[r2SCAN meta-GGA] amorphous Zn56Si24Sn20 oxide (remark: a learned potential made the glass): low-frequency dielectric constant = 10.934